## Tl4O3 (P21/m), 2D slab, 1-layer-thick film
rev-vdW-DF2 results
conduction-band effective mass: 0.30 m_0

## CaMgC2N4 (C2/m)
DFT (PBEsol) results
conduction-band effective mass: 0.66 m_0